First-principles data

AlGaIn₂O₆ [P6̄m2], Pb incorporated on the In sublattice, site fraction 1/6; PBE; length of lattice vector a: 3.351 Å; cell parameter along the c axis: 12.19 Å; doped-site bond distance d_avg, averaged over the 6 nearest neighbours: 2.354 Å; volumetric strain based on volume per atom: 2.148 %
altaite (lead telluride); PBEsol; length of lattice vector a: 6.439 Å; vs expt.: a = 6.46 Å (single crystal, 300 K)
SiGe [R-3m], O substituting for Ge, 1 in 14; MACE-MPA-0 (machine-learned potential); substitution energy: -1.15 eV
(112̄0) NbTi₃N₄ surface [R3̄m], thickness t = 6.0 Å; PET-OMat-S (machine-learned potential); surface energy per unit area: 2.41 J m-2
WNbS₄, isolated sheet; revPBE; electron work function: 5.83 eV
InAl [P4/mmm]; PBE; density of states within about 0.4 eV of the Fermi energy: 0.443 states/eV per atom; isotropically averaged Drude plasma energy: 11.59 eV; unscreened plasma energy in the basal plane: 11.14 eV; unscreened plasma frequency along c: 12.45 eV; orientationally averaged ρλ figure of merit: 5.983 10⁻¹⁶ Ω m²; in-plane ρλ product: 6.444 10⁻¹⁶ Ω m²
Sn₂CGe [P6₃mc]; PBE (remark: doubtful: it includes the strain energy of another functional's geometry); E_f: 0.73 eV atom⁻¹
cesium hexachloroplatinate (Cs₂PtCl₆) [Fm3̄m], neutral Pt vacancy, 36-atom supercell; PBE; average outward movement of the atoms coordinating the defect site: -0.247 Å; maximum atomic displacement in the host lattice: 1.940 Å
ZrHf₃Pb₄O₁₂ [I4mm]; PBE; computed band gap E_g: 2.21 eV
AgTiGe [P-62m], (10-10) surface, 11.7 Å film; PBE; density of states within about 0.2 eV of the Fermi energy: 0.807 states/eV per atom; spin polarization near the Fermi level: -7.02 %; maximum local spin moment: 0.614 μ_B
(0 1 0) SiSn surface [Cm], slab thickness 8.4 Å, H-passivated; PBE; E_vac − E_VBM: 4.57 eV
ZrTi3O8 [Pm], neutral O vacancy (site 8 of 8), 24-atom cell, from the pure elements; PBEsol; ΔE_f: 5.63 eV
(0 1 0) double perovskite TaLa₂LiO₆ surface, thickness t = 11.5 Å; PBEsol; E_vac − E_VBM: 5.63 eV
SnGe2Se3 [P3m1], (11-20) surface, 8.0 Å film; rSCAN (remark: doubtful: it includes the strain energy of another functional's geometry); surface energy per unit area: 0.14 J m-2
CdKSb [P4/nmm]; MACE-MPA-0 (machine-learned potential); E_f: -0.42 eV atom⁻¹
Li4BrCl3 [Pm-3m]; PET-MAD-S 1.6 (machine-learned potential); Debye temperature Θ_D from the average sound velocity: 370.4 K